Calculated properties

With DFT (LDA), we obtain for tetragonal BaSrPb2O6 in P4/mmm (remark: doubtful: it includes the strain energy of another functional's geometry) a formation energy per atom of -2.02 eV/atom. With DFT-PBEsol, we obtain for monoclinic Ir4ZnAlB4 in C2/m a formation energy per atom of -0.39 eV/atom. Calculations on trigonal Y2Bi2NCl in P3m1 with PET-OMat-S (machine-learned potential) (remark: doubtful: it includes the strain energy of another functional's geometry) yield a formation energy per atom of -0.79 eV/atom. Calculations on orthorhombic Fe2CuPt3Ni2 in Pmmm with DFT-PBEsol (remark: not the ground state) yield a formation energy per atom of -0.12 eV/atom. Calculations on monoclinic PtCu3Sn4 in P2/m with DFT (LDA) yield a formation energy per atom of -0.12 eV/atom. Calculations on tetragonal Pb5S2Se2Te in I-4m2 with DFT-r2SCAN yield a formation energy per atom of -0.42 eV/atom. Calculations on MoSeTe in P63mc with DFT (LDA) (remark: doubtful: it includes the strain energy of another functional's geometry) yield a formation energy per atom of -0.48 eV/atom. With DFT (LDA), we obtain for tetragonal Mn2NiGaN in P4/mmm a formation energy per atom of -0.51 eV/atom. With MACE-MPA-0 (machine-learned potential), we obtain for trigonal Sn2SeCTe5 in P3m1 (remark: doubtful: it includes the strain energy of another functional's geometry) a formation energy per atom of 0.37 eV/atom. Calculations on Nb4BPTe2 in P-3m1 with SevenNet-l3i5 (machine-learned potential) yield a formation energy per atom of -0.55 eV/atom. With DFT (LDA), we obtain for monoclinic Ta2N2PI in Pc (remark: doubtful: it includes the strain energy of another functional's geometry) a formation energy per atom of -0.76 eV/atom. With SevenNet-l3i5 (machine-learned potential), we obtain for hexagonal RuIr in P-6m2 a formation energy per atom of -0.03 eV/atom.